[PBE] ordered CuIn0.5Al0.5O2 (space group Pnnm): heat of formation = -1.55 eV per atom